Calculated properties

Calculations on the reaction Ru(C2H5)Cp(CO)2* → Ru(C2H5)Cp(CO)* + CO* on Ru(10-15) precovered with 1.8 (Cp) per nm² (1.69 nm² cell) with rev-vdW-DF2 (remark: this method missed its lab check on clean surfaces' barriers; it binds differently on the clean surface) yield an energy of the transition state less that on the clean surface, both relative to the gas of 0.08 eV.
With RPBE//rev-vdW-DF2, we obtain for the reaction Ti(CH3)Cl3* + Al* → Ti(CH3)Cl2* + AlCl* on Al-terminated γ-TiAl(110) precovered with 17.5 Al per nm² (simulation cell of 1.37 nm² in the surface plane) (remark: only an estimate, as no saddle converged; it binds differently on the clean surface; the top lies below the separated reactants or products) an energy of the transition state less that on the clean surface, both relative to the gas of 0.88 eV.
Calculations on the reaction HCOOH* → HCO* + OH* on Ir(111) precovered with 1.9 hfac per nm² (1.61 nm² cell, hfac: hexafluoroacetylacetonate) with optB88-vdW//rev-vdW-DF2 (remark: the same calculation in rev-vdW-DF2 missed its lab check on clean surfaces' barriers; the clean surface's cell may differ in width) yield an energy of the transition state less that on the clean surface, both relative to the gas of 0.05 eV.
With RPBE//rev-vdW-DF2, we obtain for the reaction Rh(EtCp)(cod)* + O* → Rh(EtCp)* + cyclo[CH(O)CH2CH2CHCHCH2CH2CH]* on Rh(211) precovered with 7.9 O per nm² (1.78 nm² cell, cod: 1,5-cyclooctadiene) (remark: the barrier may be too high, as the path starts above the reactants' lowest state; the layer rearranges into a higher form than its reference, and a lower one may exist; the clean surface was searched harder than the layer; only an estimate, as no saddle converged; it binds differently on the clean surface; the clean surface's cell may differ in width; the clean surface's value is doubtful) an energy of the transition state less that on the clean surface, both relative to the gas of 1.03 eV.
Calculations on SiHCl3* → SiHCl2* + Cl* on Si-terminated NiSi2(111) with 8.7 Cl nm⁻² preadsorbed (simulation cell of 1.15 nm² in the surface plane) with optB88-vdW//rev-vdW-DF2 (remark: the same calculation in rev-vdW-DF2 missed its lab check on clean surfaces' barriers; the barrier may be too high, as the path starts above the reactants' lowest state; the surface itself rearranges; the layer rearranges into a higher form than its reference, and a lower one may exist; it binds differently on the clean surface) yield an energy of the transition state less that on the clean surface, both relative to the gas of 2.46 eV.
With rev-vdW-DF2, we obtain for H abstraction from N2H4* forming NH2NH* and H* on Mo(321) functionalized with 1.8 acac per nm² (1.67 nm² cell, acac: acetylacetonate) (remark: this method missed its lab check on clean surfaces' barriers; the layer has a lower arrangement that the search missed; the clean surface's cell may differ in width) an energy of the transition state less that on the clean surface, both relative to the gas of 0.03 eV.
Calculations on the reaction SiH2Cl2* → SiHCl2* + H* on Si-terminated PtSi(011) (axes b < a < c) precovered with 17.7 Pt per nm² (1.58 nm² cell) with optB88-vdW//rev-vdW-DF2 (remark: the same calculation in rev-vdW-DF2 missed its lab check on clean surfaces' barriers; it binds differently on the clean surface) yield an energy of the transition state less that on the clean surface, both relative to the gas of -0.60 eV.
With RPBE//rev-vdW-DF2, we obtain for O loss from WO2Cl2* to give WOCl2* and O* on the Si-terminated (112) facet of tetragonal-phase WSi2 already carrying 18.5 W adatoms per nm² (simulation cell of 1.24 nm² in the surface plane) (remark: the barrier may be too high, as the path starts above the reactants' lowest state; the surface itself rearranges; the layer is metastable; only an estimate, as no saddle converged; the clean surface's value is doubtful; further bonds break past the saddle) an energy of the transition state less that on the clean surface, both relative to the gas of -4.72 eV.
With RPBE//rev-vdW-DF2, we obtain for the dissociation of adsorbed Si3H8 into adsorbed SiH3SiH2SiH2 and H on Co/Si-terminated CoSi(100) at a preadsorbed Si coverage of 13.7 nm⁻² (simulation cell of 1.17 nm² in the surface plane) (remark: it binds differently on the clean surface; the clean surface's value is doubtful) an energy of the transition state less that on the clean surface, both relative to the gas of 3.06 eV.
Calculations on the reaction Al(CH3)2Cl* → Al(CH3)2* + Cl* on Al/Ni-terminated NiAl(110) precovered with 3.0 (EtCp) per nm² (simulation cell of 1.64 nm² in the surface plane) with r2SCAN+rVV10//rev-vdW-DF2 (remark: the same calculation in rev-vdW-DF2 missed its lab check on clean surfaces' barriers; getting through the layer probably has a higher barrier; it binds differently on the clean surface; the clean surface's cell may differ in width) yield an energy of the transition state less that on the clean surface, both relative to the gas of 1.18 eV.
Calculations on the reaction Ti(CH3)2Cp2* → Ti(CH3)2(Cp)* + (Cp)* on Si-terminated C54-TiSi2(111) precovered with 8.8 Si per nm² (simulation cell of 1.82 nm² in the surface plane) with r2SCAN+rVV10//rev-vdW-DF2 (remark: the same calculation in rev-vdW-DF2 missed its lab check on clean surfaces' barriers; the search may have missed a lower arrangement of the layer; it binds differently on the clean surface) yield an energy of the transition state less that on the clean surface, both relative to the gas of 0.07 eV.
Calculations on AlCl3(ads) → AlCl2(ads) + Cl(ads) on Al3Ti(110) (Al termination, F precoverage 15.0 nm⁻²) (simulation cell of 1.4 nm² in the surface plane) with r2SCAN+rVV10//rev-vdW-DF2 (remark: the same calculation in rev-vdW-DF2 missed its lab check on clean surfaces' barriers; the saddle has no imaginary mode on a rigid slab; the surface itself rearranges; counts from the reactant's rearranged layer; may include a further rebuilding of the surface; it binds differently on the clean surface) yield an energy of the transition state less that on the clean surface, both relative to the gas of 1.38 eV.